First-principles data

We ran r2SCAN+rVV10 on KZnSb (P63/mmc, No. 194) and found that its bulk-to-shear modulus ratio is 1.36, its longitudinal speed of sound is 3.82 km s⁻¹, its transverse wave speed cT is 2.33 km s⁻¹, its average sound velocity is 2.57 km s⁻¹, its T_Debye is 245 K and its lower limit of lattice thermal conductivity is 0.48 W m-1 K-1.
We ran r²SCAN on Y2MgS4 (Cmc21, No. 36) and found that its energy above the convex hull is 20 meV per atom, its energy of cohesion is 5.29 eV per atom and its ρ is 3.62 g/cm³. As measured, it has a density of 3.63 g/cm³ (MnY2S4 type, X-ray).